{"compound": "Cl at the bcc W Σ5 (310)[001] symmetric tilt GB", "system": "solute at its minimum-energy site, area per solute 0.79 nm²", "method": "r2SCAN meta-GGA", "nearest W neighbor distance of the Cl solute [Å]": 2.35, "Bader charge of the chlorine solute [e]": -0.80, "site volume of the Cl solute from Voronoi tessellation [Å3]": 17.4}